{"compound": "ionizing collision of an electron with a free RuS molecule yielding Ru + S⁺ + 2e", "method": "B2GP-PLYP-D3(BJ)//ωB97X-D3(BJ)", "remark": "not checked against measurements; an atom's spin-orbit lowering may be too small", "thermodynamic threshold (T = 0 K) [eV]": 14.34}
{"compound": "Pt", "space_group": "Fm3̄m, No. 225", "system": "C–vacancy complex", "method": "r²SCAN", "remark": "not checked against measurements; run without spin, though r2SCAN would give the crystal moments", "log₁₀ c_v for 50% C trapping at 100 °C (c_v in vacancies per host atom)": -2.9, "log₁₀ c_v for 50% C trapping at 400 °C (c_v in vacancies per host atom)": -1.9, "log₁₀ c_v for 50% C trapping at 800 °C (c_v in vacancies per host atom)": -1.5}
{"compound": "interstitial Al in amorphous ZnSnO₃", "system": "total charge +3, E_F halfway between the band edges, sample mean over cells with the metal at each cell's lowest-energy site", "method": "HSE06 on r2SCAN geometries", "remark": "not checked against measurements; a learned potential made the glass", "insertion energy relative to an isolated Al atom [eV]": -10.68}
{"compound": "Si₀.₅Ge₀.₅(100)(2×1) at 1 ML Cl coverage (one Cl on each dimer atom)", "system": "reaction Cl* + Si2H6 → H* + SiH2(SiH3)Cl, lateral cell area 1.22 nm², under 10 Pa of gas", "method": "transition-state theory on HSE06-D3(BJ)//r2SCAN+rVV10", "remark": "r2SCAN+rVV10 missed its lab check on sticking probabilities; a lower path may exist; a lower, reacted state exists; one random arrangement of the alloy", "Arrhenius activation energy of the surface reaction starting from the adsorbed state at 250 °C [eV]": 1.36, "log k (base 10, k in s⁻¹) for the surface reaction from the adsorbed state at 250 °C": -2.0, "log10 of the reverse rate constant in s⁻¹ at 250 °C": -0.3, "log10 of the fraction of impinging molecules that react at 250 °C": -14.8}
{"compound": "pristine Si–Co–Si trilayer-terminated CoSi₂(111)", "system": "full inhibitor layer of (dimethylamino)trimethylsilane (bound by SiMe3(NMe2) → SiC5H14N* + H*), supercell area 1.10 nm², surface density 2.7 molecules per nm²", "method": "r2SCAN+rVV10", "⟨d(C–Si)⟩ for bonds to the surface [Å]": 1.98, "mean Bader charge of the largest adsorbed fragment of a molecule [e]": -0.54, "change in surface dipole moment per simulation cell from the uninhibited surface (positive when its positive end faces outward) [e Å]": 0.87}
{"compound": "ZrCl4 adsorbed on hydroxylated anatase TiO2(001), with 4.7 terminal OH per nm²", "system": "coverage 0.78 per nm², intact", "method": "HSE06-D3//r2SCAN+rVV10", "remark": "not checked against measurements; the real surface's reconstruction is left out", "electronic adsorption energy ΔE_ads, exothermic negative [eV]": -1.83}
{"compound": "gas-phase dissociative ionization e⁻ + SnH2Ph → SnH2⁺ (as loosely held pieces) + Ph + 2 e⁻", "method": "PBE0-D3(BJ)//ωB97X-D3(BJ)", "remark": "not checked against measurements", "thermodynamic threshold (T = 0 K) [eV]": 9.92}
{"compound": "interstitial Zn atom in OSG (SiCOH) with two methyl groups per three Si atoms", "system": "q = 0, mean over supercells", "method": "r2SCAN+rVV10 on r2SCAN geometries", "remark": "not checked against measurements; the glass is a bond-switching model; a lower path may be missing", "energy barrier to migrate 10 Å from the most stable site [eV]": 1.04}
{"compound": "amorphous In-Ga-Zn-O (In:Ga:Zn = 2:1:1)", "system": "O atom (bonded to 4 In; 3.12 Å from the defect) at an O vacancy (charge 0; the missing O was bonded to 2 In and 1 Ga; nearest metals In at 1.6 Å, In at 1.8 Å, In at 2.7 Å, Ga at 2.8 Å and Ga at 3.4 Å)", "method": "r²SCAN", "remark": "not checked against measurements; a learned potential made the glass; with the core hole its sign may differ", "O 1s binding energy shift without final-state effects, relative to the O average in the defect-free film [eV]": 0.05, "ΔE_B(O 1s, initial state) with respect to the same site in the defect-free cell [eV]": -0.36}
{"compound": "C₂H₂ adsorbed on the Al/Ni-terminated NiAl(110) surface", "method": "detailed balance with unit sticking on RPBE//rev-vdW-DF2", "remark": "the same calculation in rev-vdW-DF2 missed its lab check on binding energies", "log10 k_des(200 °C) in s⁻¹": 2.0, "log10 k_des(300 °C) in s⁻¹": 4.7, "log10 k_des(400 °C) in s⁻¹": 6.5}
{"compound": "NiSi", "space_group": "Pnma, No. 62", "system": "Coᵢ", "method": "PBEsol on r2SCAN geometries", "remark": "not checked against measurements; it pushes an atom of Ni off its site", "solution energy of Co relative to bulk Co [eV]": 0.51}
{"compound": "the reaction AlBr3* → AlBr2* + Br* on Al-terminated Al3Ti(110)", "method": "r2SCAN+rVV10//rev-vdW-DF2", "remark": "this method puts whole depositions too far uphill", "reaction energy at infinite separation of the adsorbed species [eV]": 0.07}
{"compound": "amorphous indium gallium zinc oxide (In:Ga:Zn = 2:2:1 in atomic ratio) with interstitial hydrogen", "system": "168-atom model no. 8", "method": "HISS + transition-state theory with r2SCAN prefactors", "remark": "a learned potential made the glass; the activation energy is too high, to judge by measurements", "Arrhenius activation energy of the defect diffusivity (q = +1, 100–400 °C) [eV]": 1.35, "log10 of the diffusion pre-exponential factor D_0 in cm²/s, charge state +1, 100 to 400 °C": -0.7}
{"compound": "amorphous InZnO_x (In/Zn = 1/3)", "system": "Zn atom (bonded to 5 O; 3.68 Å from the defect) at interstitial H (charge -1; as H on metal; nearest metals Zn at 1.6 Å, Zn at 1.8 Å, In at 2.2 Å, Zn at 2.6 Å and Zn at 3.4 Å)", "method": "HSE06 on r2SCAN geometries", "remark": "such values missed their lab check; a learned potential made the glass; usually not the lowest form at this charge; includes a lasting rearrangement of the glass", "⁶⁷Zn quadrupole coupling constant (C_Q) [MHz]": -16.3}
{"compound": "aqueous conversion of [Sr(H3SiO4)(H2O)6]⁺ (distorted dodecahedral, singlet, ligand bound by 1 O and 1 OH, protonated at O ×2 and coordinated O) to [Sr(H3SiO4)(H2O)6]⁺ (pentagonal bipyramidal, singlet, ligand bound by 1 O, protonated at O ×3)", "system": "ligand, in any protonation state: silicate", "method": "LC-ωPBE-D3(BJ)/SMD//B3LYP-D4 with no outer waters", "remark": "not checked against measurements", "Gibbs energy change under standard-state conditions at 25 °C [kJ/mol]": 9.1}
{"compound": "w-AlN", "system": "Pd_Al, neutral charge state, spin magnetic moment 3 μ_B", "method": "PBEsol", "on-site force constant of Pd along the softest direction [eV/Å²]": 10.5, "intermediate principal value of the onsite force-constant tensor Φ_ii of the palladium atom [eV/Å²]": 11.1, "largest eigenvalue of the on-site force-constant matrix of Pd [eV/Å²]": 11.1}
{"compound": "α-quartz SiO2", "space_group": "P3221", "system": "F on O's site next to Ge on Si's site, charge 0, spin 1/2, about C1 symmetry, nucleus: O with 2 Si at 1.62 Å, 3.24 Å from the atom with the most spin", "method": "r2SCAN on HSE06 geometries", "remark": "in a test radical the isotropic part was over 25% off the all-electron value", "Fermi contact hyperfine coupling a_iso of ¹⁷O [MHz]": -11.7, "¹⁷O dipolar hyperfine coupling T (A∥ = a_iso + 2T) [MHz]": -2.20}
{"compound": "monoclinic HfO₂", "system": "C_O-Si_Hf associate, charge -2, at a 4-fold site of O, C1 symmetry, atom: the defect's Si, with 3 O and 1 C as neighbours", "method": "r²SCAN", "largest principal self-force constant with all other atoms frozen [eV/Å²]": 34.4, "on-site IFC (intermediate axis, other atoms fixed) [eV/Å²]": 30.1, "minimum principal value of the onsite force-constant tensor Φ_ii (all other atoms clamped) [eV/Å²]": 19.6}
{"compound": "wurtzite InN", "space_group": "P63mc", "system": "Fe on In's site", "method": "r²SCAN", "number of unpaired spins in charge state +3": 2, "number of unpaired spins in charge state +2": 3, "number of unpaired spins in charge state +1": 4, "number of unpaired spins in charge state 0": 5, "μ_Fe in the PAW sphere at defect charge state q = +3 [Bohr magnetons]": 1.75, "μ_Fe in the PAW sphere at defect charge state q = +2 [Bohr magnetons]": 2.89}
{"compound": "gas-phase reaction Ir(C5Me5)(CO)2 + H2 → IrH(CO)2 + C5Me5H", "method": "ωB97M-V//PBE0-D3(BJ)", "remark": "not checked against measurements; the saddle lies below the separated products; oxidative addition wasn't searched", "single-step enthalpy of the transition state relative to separated reactants at 298 K [kJ/mol]": 166.5, "single-step activation free energy from separated reactants at 298 K and 1 bar [kJ/mol]": 198, "single-step activation free energy from separated reactants at 500 K and 1 bar [kJ/mol]": 223, "single-step activation free energy from separated reactants at 700 K and 1 bar [kJ/mol]": 249}
{"compound": "isolated neutral Ba–Tl atom pair", "system": "ΔE = E_pair − ΣE_atom, lowest electronic state identified", "method": "scalar-relativistic Hartree-Fock", "remark": "not checked against measurements; lacks spin-orbit coupling, which matters here", "pair interaction energy at an interatomic distance of 1.2 Å [eV]": 167.7, "pair interaction energy at an interatomic distance of 1.3 Å [eV]": 114.0, "pair interaction energy at an interatomic distance of 1.4 Å [eV]": 79.07, "pair interaction energy at an interatomic distance of 1.5 Å [eV]": 55.77, "pair interaction energy at an interatomic distance of 1.6 Å [eV]": 39.88, "pair interaction energy at an interatomic distance of 1.8 Å [eV]": 20.92}
{"compound": "SiON wet-etch step in which HF cleaves the Si-O bond of the model cluster Si(NHSiH₃)(OSiH₃)(OH)-OSiH₃ in water", "system": "3 additional explicit water molecules, 1 M etchant, associative mechanism", "method": "LC-ωPBE-D3(BJ)/SMD//B3LYP-D4", "remark": "this method missed its lab check; in ωB97M-V/SMD it lies below a neighboring minimum, so is no barrier from that side", "relative Gibbs energy of TS2 (hydrogen transfer, 25 °C, separated reactants as zero) [kJ/mol]": 42.9, "G(TS3, Si-O breaking) − ΣG(isolated reactants) at 25 °C [kJ/mol]": 48.3}
{"compound": "clean (110) surface of RuAl", "system": "Cl atom (bonded to Al and 2 Ru of the surface; one of 3 alike) of reacted Si2Cl6 (split into Cl3Si2 (on Ru) and 3 × Cl (on Al and Ru)), areal coverage of 1.00 per square nanometer", "method": "r2SCAN on r2SCAN+rVV10 geometries", "remark": "other products may be lower", "Bader charge on Cl in the ground state [e]": -0.60, "QTAIM charge of Cl in the presence of the core hole, including the hole's charge [e]": -0.10, "Bader electron gain ΔN of the adsorbate in response to core ionization (overestimates the transferred charge)": 0.62, "initial-state ΔBE(Cl 2p3/2) range across like atoms (max − min) [eV]": 0.23}
{"compound": "Cu", "space_group": "Fm3̄m, No. 225", "system": "pair of substitutional silver (replacing copper) and interstitial carbon atoms, supercell of 108 sites, pair distance 2.16 Å, 4 shared host neighbours, C with 5 neighbouring Cu", "method": "r²SCAN", "excess relaxation volume of the pair over the two separated defects combined [Å³]": 0.5, "greatest distance moved by a host atom [Å]": 0.28, "Bader charge on Ag [e]": -0.04, "d_min(Ag-Cu) [Å]": 2.54, "off-center displacement of Ag [Å]": 0.16, "Bader charge on C [e]": -0.88}
{"compound": "amorphous InGaZnO4 of low density (4.75 g/cm³)", "system": "O atom (bonded to 1 Ga and 2 Zn; 2.92 Å from the defect) at interstitial H (charge +1; as a hydroxyl; nearest metals Zn at 2.4 Å, Ga at 2.5 Å, Zn at 2.7 Å, Zn at 3.3 Å and Zn at 3.3 Å)", "method": "r²SCAN", "remark": "not checked against measurements; a learned potential made the glass; includes a lasting rearrangement of the glass; without the cell's charged background, about 0.2 eV higher per unit of positive charge; with the core hole its sign may differ", "O 1s binding energy shift without final-state effects, relative to the O average in the defect-free film [eV]": -0.51, "ΔE_B(O 1s, initial state) with respect to the same site in the defect-free cell [eV]": 0.17}
{"compound": "gaseous Ta(OMe)⁺", "system": "quartet, cation of: methoxotantalum", "method": "ωB97X-D3(BJ)", "remark": "a ground state's spin is unsure", "d(Ta–O) [Å]": 1.767}
{"compound": "the aqueous cleavage of the Ga-Sb bond of Ga(OH)2(H2O)-SbH2 (a cluster model of GaSb) by HCl", "system": "3 further explicit waters, etchant at 1 mol/L, its parts already together, a path on which the metal first binds the new group", "method": "LC-ωPBE-D3(BJ)/SMD//B3LYP-D4", "remark": "this method missed its lab check; the metal has fewer neighbors than in many solids, so may react far more easily than its film; the metal may hold too few waters; ωB97M-V's barriers on metals are below measured ones", "maximum Gibbs energy rise from the reactants or any minimum to a later transition state at 25 °C [kJ/mol]": 85.4, "log10 of the per-bond transition state theory rate in s⁻¹ at 25 °C with 1 M preformed etchant complex": -2.2}
{"compound": "gas-phase dissociative ionization e⁻ + Ge(OH)(acac) → Ge(acac) + OH⁺ + 2 e⁻", "system": "acac: acetylacetonato", "method": "r2SCAN-D4//ωB97X-D3(BJ)", "remark": "not checked against measurements", "thermodynamic threshold (T = 0 K) [eV]": 17.30}
{"compound": "an isolated pair of neutral Sr and Ir atoms", "system": "lowest electronic state found, the interaction energy over the bare nuclei's repulsion", "method": "scalar-relativistic r2SCAN", "remark": "not checked against measurements", "screening function φ(0.8 Å)": 0.0118, "screening function φ(0.9 Å)": 0.00805, "screening function φ(1 Å)": 0.00545}
{"compound": "the 180° domain wall on (11-20) in wurtzite Al0.875B0.125N", "system": "the armchair inversion boundary, one random arrangement of 240 sites", "method": "HSE06 on r2SCAN+rVV10 geometries", "remark": "not checked against measurements", "E_DW [mJ/m²]": 304, "mean E_b for domain wall motion by one step, wall kept flat [mJ/m²]": 271}
{"compound": "P21/c monoclinic phase of HfO₂ with Mn dopants at 9.38% of cation sites and charge-neutralizing O vacancies at 4.69% of sites", "system": "zero stress, one Hf₂₉Mn₃O₆₁ special quasirandom structure (SQS)", "method": "r2SCAN+rVV10", "remark": "not checked against measurements", "Hill average of the bulk modulus, K_H [GPa]": 204, "arithmetic mean of the Voigt and Reuss shear moduli [GPa]": 90}
{"compound": "one added water molecule (whole or as two hydroxyls) in amorphous Ga-Zn oxide (Ga:Zn = 2:1)", "system": "at a site beside a void where it rests at charge 0 as two hydroxyls, with O bonded to Zn at 1.98 Å, Zn at 2.31 Å, and O bonded to Ga at 1.91 Å, Zn at 1.98 Å, Fermi level at the conduction band minimum, against water vapour", "method": "DD-PBE0", "remark": "a learned potential made the glass; not checked against measurements, and a related check on crystals missed; without dispersion; one site in one model; includes a lasting rearrangement of the glass", "defect formation energy, q = 0 [eV]": -0.36}